Computed values

r²SCAN run on V3SnO8 (space group P2) finished: DOS within ~0.4 eV of E_F = 0.259 states/eV per atom, degree of spin polarisation around E_F = 99.74 %, maximum local spin moment = 0.992 μ_B
HSE06 run on YScZn6 (space group P4/mmm, No. 123), Zn-site Li (next to 2 Sc, 2 Y and 10 Zn), sublattice concentration 1/24 finished: DOS within ~0.4 eV of E_F = 0.247 states/eV per atom
r²SCAN run on RhPt2Cu2Ni3 (space group C2/m) finished: DOS within ~0.4 eV of E_F = 1.255 states/eV per atom, energy of mixing ΔE_mix (reference states: RhPt2Cu5 and RhPt2Ni5, both in space group I4/mmm) = 29.57 meV per atom
r2SCAN+D3(BJ) run on 4Hb-TaS2, Ta-site Rh (site 1 of 2), sublattice concentration 1/12 finished: DOS within ~0.4 eV of E_F = 0.476 states/eV per atom
r²SCAN run on ordered Cd0.875Zn0.125O (space group P4/mmm, No. 123), Cd-site Cu (site 3 of 4), sublattice concentration 1/14 (remark: doubtful: two programs disagree under PBEsol) finished: DOS within ~0.4 eV of E_F = 0.041 states/eV per atom, total spin moment per cell = 1.048 μ_B, maximum local spin moment = 0.659 μ_B
PBEsol run on PtPd5As (space group P4/mmm, No. 123), As-site Si, sublattice concentration 1/4 finished: DOS within ~0.4 eV of E_F = 0.841 states/eV per atom
HSE06 run on Sc5SbTe4 (space group I4/m), Se substituting for Te, 1 in 12 finished: DOS within ~0.4 eV of E_F = 0.490 states/eV per atom
HSE06 run on Zr5Sb3 (space group P63/mcm), neutral Sb-on-Zr antisite (5-fold site), 48-atom cell finished: DOS within ~0.4 eV of E_F = 0.545 states/eV per atom
optB88-vdW run on TaCoTe2 (space group P21/c, No. 14) finished: DOS within ~0.4 eV of E_F = 0.715 states/eV per atom
LDA run on Ba2Au3Si (space group Pmm2, No. 25) finished: DOS within ~0.4 eV of E_F = 0.549 states/eV per atom
BEEF-vdW run on YbHg (space group Pm-3m, No. 221), Yb-site Lu, sublattice concentration 1/16 (remark: doubtful) finished: DOS within ~0.4 eV of E_F = 0.513 states/eV per atom
HSE06 run on LaRhBN (space group P4/nmm, No. 129), La-site Gd, sublattice concentration 1/8 finished: DOS within ~0.4 eV of E_F = 0.136 states/eV per atom, degree of spin polarisation around E_F = 0.32 %, total spin moment per cell = 7.018 μ_B, maximum local spin moment = 6.985 μ_B
PBEsol run on PtPd2In (space group P4/mmm, No. 123), neutral In on the Pt site, 32-atom supercell finished: DOS within ~0.4 eV of E_F = 0.635 states/eV per atom
vdW-DF-cx run on Ti3NiS6 (space group R-3, No. 148), Ti-site Pt (site 2 of 2), Pt doping level: 16.7% finished: DOS within ~0.4 eV of E_F = 0.537 states/eV per atom
SG4 run on Ti4WC4N (space group R-3m, No. 166), neutral W vacancy, 40-atom supercell finished: DOS within ~0.4 eV of E_F = 0.278 states/eV per atom
PBEsol run on Sn5Ge7 (space group P3, No. 143), Sn-site Bi (next to 1 Ge and 3 Sn), sublattice concentration 1/15 finished: DOS within ~0.4 eV of E_F = 0.210 states/eV per atom
BEEF-vdW run on Ag3AuCu2Ga4 (space group Amm2, No. 38) finished: DOS within ~0.4 eV of E_F = 0.297 states/eV per atom
BEEF-vdW run on TiAu (space group P4/mmm, No. 123) finished: DOS within ~0.4 eV of E_F = 1.283 states/eV per atom
r2SCAN+SOC run on Pt4Cu2Al9 (space group P3m1, No. 156), Al-site In (site 6 of 9), sublattice concentration 1/27 finished: DOS within ~0.4 eV of E_F = 0.185 states/eV per atom
PBEsol run on VPd2Ag (space group P4/mmm), Pt substituting for Pd, 1 in 16 finished: DOS within ~0.4 eV of E_F = 0.850 states/eV per atom
vdW-DF run on Pt5PdSe12 (space group C2/m, No. 12), Se-site As (site 4 of 4), sublattice concentration 1/24 finished: DOS within ~0.4 eV of E_F = 0.200 states/eV per atom
PBEsol run on Ag4Al3 (space group R3, No. 146), neutral Ag on the Al site, 28-atom supercell finished: DOS within ~0.4 eV of E_F = 0.278 states/eV per atom
MN15-L run on Fe2PtAl3 (space group P4/mmm, No. 123), neutral Al vacancy (14-fold site), 24-atom supercell finished: DOS within ~0.4 eV of E_F = 0.601 states/eV per atom, degree of spin polarisation around E_F = -48.25 %, maximum local spin moment = 2.676 μ_B
HSE06 run on La2Zn3GaGe4 (space group P-4m2, No. 115), neutral La vacancy, 30-atom supercell finished: DOS within ~0.4 eV of E_F = 0.230 states/eV per atom